Simulation summary

Formula; Case; Functional; Shortest bond length from Ca to the ligand's carboxyl O [Å]; Longest bond length from Ca to the ligand's carboxyl O [Å]; Shortest bond length from Ca to water [Å]; Longest bond length from Ca to water [Å]
aqueous species Ca(C3H3O4)(H2O)6⁺; "dodecahedral, singlet, ligand bound by 2 carboxyl O, protonated at carboxyl O; ligand, in any protonation state: malonate"; B3LYP-D4/C-PCM with no outer waters; 2.470; 2.546; 2.414; 2.492